PBE0-D4//rev-vdW-DF2 run on solid Al(hmds)(C7H13N)H2 (C7H13N has SMILES C1CN2CCC1CC2), molecular crystal, P21/c symmetry, primitive-cell Z = 4, hypothetical structure with the Ga analogue as template (remark: the same calculation in rev-vdW-DF2 missed its lab check on differences between like compounds) finished: ΔE_sub (static, no vibrations) = 113.9 kJ/mol, enthalpy of sublimation at 298 K, estimated as the static sublimation energy minus 2RT = 109.0 kJ/mol, D4 dispersion correction to the static sublimation energy = 118.8 kJ/mol
r2SCAN+rVV10//rev-vdW-DF2 run on the sublimation Mo2Cl10(s) → Mo2Cl10(g), molecular crystal, space group P-1, 1 formula unit per primitive cell (remark: the same calculation in rev-vdW-DF2 missed its lab check on differences between like compounds; the crystal has an imaginary mode; the crystal's electronic state is unsure) finished: ΔE_sub (static, no vibrations) = 133.6 kJ/mol, subl. enthalpy (298 K) = 128.9 kJ/mol
r2SCAN+rVV10//rev-vdW-DF2 run on solid C15H30N3O6Sb (SMILES CCN(CC)C(=O)[O][Sb]([O]C(=O)N(CC)CC)[O]C(=O)N(CC)CC), R-3 phase, molecular solid, 2 formula units in each primitive cell (remark: the same calculation in rev-vdW-DF2 missed its lab check on differences between like compounds) finished: ΔE_sub (static, no vibrations) = 194.8 kJ/mol, enthalpy of sublimation at 298 K, estimated as the static sublimation energy minus 2RT = 189.8 kJ/mol
PBE0-D4//rev-vdW-DF2 run on solid Rh(C15H27Si)(C6H10) (C15H27Si has SMILES Cc1c(C)c([Si](C)(C)C(C)(C)C)[c-](C)c1C, C6H10 has SMILES C=C(C)C(=C)C), P-1 phase, molecular solid, 2 formula units in each primitive cell (remark: the same calculation in rev-vdW-DF2 missed its lab check on differences between like compounds) finished: ΔE_sub (static, no vibrations) = 107.2 kJ/mol, enthalpy of sublimation at 298 K, estimated as the static sublimation energy minus 2RT = 102.2 kJ/mol, D4 dispersion correction to the static sublimation energy = 126.6 kJ/mol
PBE0-D4//rev-vdW-DF2 run on Al₂(NiPr₂)₂H₄ sublimation, C2/c phase, molecular solid, 2 formula units in each primitive cell (remark: the same calculation in rev-vdW-DF2 missed its lab check on differences between like compounds) finished: ΔE_sub (static, no vibrations) = 101.7 kJ/mol, subl. enthalpy (298 K) = 98.5 kJ/mol, D4 dispersion correction to the static sublimation energy = 105.6 kJ/mol
r2SCAN-D4//rev-vdW-DF2 run on solid Al(C14H28NSi3)(Et)2 (C14H28NSi3 has SMILES C[Si](C)(C)[C-]([Si](C)(C)C)[Si](C)(C)c1ccccn1), P-1 phase, molecular solid, 2 formula units in each primitive cell (remark: the same calculation in rev-vdW-DF2 missed its lab check on differences between like compounds) finished: ΔE_sub (static, no vibrations) = 123.8 kJ/mol, enthalpy of sublimation at 298 K, estimated as the static sublimation energy minus 2RT = 118.8 kJ/mol, D4 dispersion correction to the static sublimation energy = 83.1 kJ/mol
r2SCAN+rVV10//rev-vdW-DF2 run on solid Ga(C7H11N2)(Me)2 (C7H11N2 has SMILES CN(C)Cc1ccc[n-]1), molecular crystal, P21/c symmetry, primitive-cell Z = 4, hypothetical structure with the Al analogue as template (remark: the same calculation in rev-vdW-DF2 missed its lab check on differences between like compounds) finished: ΔE_sub (static, no vibrations) = 100.1 kJ/mol, enthalpy of sublimation at 298 K, estimated as the static sublimation energy minus 2RT = 95.1 kJ/mol
PBE0-D4//rev-vdW-DF2 run on solid Pt(C8H8F6NO2)2 (C8H8F6NO2 has SMILES COCCN=C(C=C([O-])C(F)(F)F)C(F)(F)F), hypothetical molecular crystal built by substitution in the Pd analogue's structure, P-1, 2 f.u. in the primitive cell, crystallographic disorder replaced by an ordered arrangement (remark: the same calculation in rev-vdW-DF2 missed its lab check on differences between like compounds) finished: ΔE_sub (static, no vibrations) = 118.7 kJ/mol, enthalpy of sublimation at 298 K, estimated as the static sublimation energy minus 2RT = 113.7 kJ/mol, D4 dispersion correction to the static sublimation energy = 145.5 kJ/mol
PBE0-D4//rev-vdW-DF2 run on sublimation Rh2(C3H3N2)2(CO)4(s) → Rh2(C3H3N2)2(CO)4(g) (C3H3N2 has SMILES c1cn[n-]c1), molecular solid, space group: Pnma, formula units per primitive cell: 4 (remark: the same calculation in rev-vdW-DF2 missed its lab check on differences between like compounds) finished: ΔE_sub (static, no vibrations) = 107.5 kJ/mol, enthalpy of sublimation at 298 K, estimated as the static sublimation energy minus 2RT = 102.6 kJ/mol, D4 dispersion correction to the static sublimation energy = 126.7 kJ/mol
PBE0-D4//rev-vdW-DF2 run on solid Hf(C5Me5)(C9H13N2)(Me)2 (C9H13N2 has SMILES CC(C)(C)N=Cc1ccc[n-]1), P21/c phase, molecular solid, 4 formula units in each primitive cell (remark: the same calculation in rev-vdW-DF2 missed its lab check on differences between like compounds) finished: ΔE_sub (static, no vibrations) = 112.2 kJ/mol, enthalpy of sublimation at 298 K, estimated as the static sublimation energy minus 2RT = 107.3 kJ/mol, D4 dispersion correction to the static sublimation energy = 129.2 kJ/mol
rev-vdW-DF2 run on solid Sr(C9H23N3)(C2H12B2N)2 (C9H23N3 has SMILES CN(C)CCN(C)CCN(C)C, C2H12B2N has SMILES [BH3-][N+]([BH3-])(C)C), molecular crystal, space group P21/c, 4 formula units per primitive cell, hypothetical packing copied from the Ba analogue (remark: this method missed its lab check on differences between like compounds; this functional's sublimation energies depend on the pseudopotentials) finished: ΔE_sub (static, no vibrations) = 151.2 kJ/mol, enthalpy of sublimation at 298 K, estimated as the static sublimation energy minus 2RT = 146.3 kJ/mol, intermolecular cohesive energy (molecules fixed in their crystal conformation) = 158.2 kJ/mol, conformational energy change from the in-crystal to the relaxed gas-phase geometry = -7.0 kJ/mol
PBE0-D4//rev-vdW-DF2 run on solid In(Me)3, molecular crystal, space group R3 (remark: the same calculation in rev-vdW-DF2 missed its lab check on differences between like compounds) finished: ΔE_sub (static, no vibrations) = 68.5 kJ/mol, subl. enthalpy (298 K) = 60.6 kJ/mol, D4 dispersion correction to the static sublimation energy = 46.3 kJ/mol